Formula; Symmetry; Functional; Result
orthorhombic Ag5 Pd6 Zn1; Cmmm, no. 65; r²SCAN; "distance between the nearest palladium and zinc atoms 2.70 Å; distance between the nearest palladium and silver atoms 2.72 Å"
tetragonal Co1 La2 O5 Rb1; P4/mbm, no. 127; r2SCAN+U; "distance between the nearest cobalt and oxygen atoms 1.84 Å; distance between the nearest lanthanum and oxygen atoms 2.41 Å; distance between the nearest rubidium and oxygen atoms 2.87 Å"
tetragonal Cl6 In1 Np1 Rb1; P4₂nm, no. 102; r2SCAN+U; "distance between the nearest neptunium and chlorine atoms 2.62 Å; distance between the nearest indium and chlorine atoms 3.10 Å; distance between the nearest rubidium and chlorine atoms 3.24 Å"
cubic F6 Ni1 Th1; Fm-3m, no. 225; r2SCAN+U; "distance between the nearest nickel and fluorine atoms 2.00 Å; distance between the nearest thorium and fluorine atoms 2.23 Å"
tetragonal Fe1 Mn1 Ta1 Ti1; P4mm, no. 99; r²SCAN; "distance between the nearest titanium and manganese atoms 2.59 Å; distance between the nearest tantalum and manganese atoms 2.60 Å; distance between the nearest titanium and iron atoms 2.60 Å"
orthorhombic Cr1 La4 O1 Se6; Pmn2₁, no. 31; r²SCAN; "distance between the nearest lanthanum and oxygen atoms 2.36 Å; distance between the nearest chromium and selenium atoms 2.57 Å; distance between the nearest lanthanum and selenium atoms 2.97 Å"
monoclinic Au5 Si1; Cm, no. 8; r²SCAN; "distance between the nearest gold and silicon atoms 2.49 Å; Au–Au nearest-neighbor distance 2.88 Å"
trigonal Br6 Ca1 K1 Tb1; P-31c, no. 163; r2SCAN+rVV10; "distance between the nearest terbium and bromine atoms 2.81 Å; distance between the nearest calcium and bromine atoms 2.88 Å; distance between the nearest potassium and bromine atoms 3.24 Å"